First-principles data

amorphous oxide with a metal composition of In:Ga:Zn = 1:1:4, Zn atom (neighbours O at 1.94, 1.98 and 2.00 Å; nearest metal Ga at 2.80 Å; 1.84 Å from the defect) at an O vacancy (charge +1; the missing O was bonded to 1 Ga and 2 Zn; nearest metals Zn at 1.8 Å, Ga at 1.9 Å, Zn at 2.3 Å, Zn at 3.5 Å and Zn at 3.6 Å) by LAK on r2SCAN geometries (remark: a learned potential made the glass; this form is never the stable one in HSE06) → local s spin magnetization inside the PAW sphere 0.039 electrons, np↑ − np↓ within the atomic PAW sphere 0.045 electrons, d-orbital spin population in the atom's PAW sphere 0.006 electrons